Calculated properties

The reaction HfCpCl3 → Hf(C5H5)Cl2* + Cl* (HfCpCl3 = trichloro(cyclopentadienyl)hafnium) at a full inhibitor layer of butanethiol (bound by BuSH → C4H9S* + ½ H2; 6.1 per nm²), less one molecule per cell, on bare Cu(111) (1.48 nm² cell) was studied in r2SCAN+rVV10, where its atoms-in-molecules (AIM) charge of the reacting Cu atom at the transition state equals 0.16 e, its atoms-in-molecules (AIM) charge of the reacting Hf atom at the transition state equals 1.89 e and its atoms-in-molecules (AIM) charge of the reacting Cl atom at the transition state equals -0.64 e.